CNCl [Pmmn] | r²SCAN+rVV10 | density: 1.78 g/cm³ | energy above competing phases: 460 meV/atom | cohesive energy: 4.29 eV/atom
AlCrB₂O₆ [R3̄, No. 148] | DFT-HSE06 | volume: 8 Å³ per atom
Bi2FeAlO6 [P21/c] | r²SCAN+U | volume: 11 Å³ per atom
NiCrSbO6 [P42nm] | DFT-r2SCAN | energy of formation: -1.6 eV per atom
AgNa₂PO₄ [I4̄, No. 82] | DFT-r2SCAN | volume: 14 Å³ per atom
WMnCuO₆ [P2₁, No. 4] | DFT-r2SCAN | energy of formation: -1.8 eV per atom
ZnNb₃ [Pm3̄n, No. 223] | DFT-r2SCAN | density: 8.37 g/cm³ | energy above competing phases: 73 meV/atom | cohesive energy: 5.21 eV/atom | states at Fermi level: 1.08 per eV per atom
UCaBa₂O₆ [Fm3̄m, No. 225] | DD-r²SCANH with spin-orbit coupling | computed band gap: 4.8 eV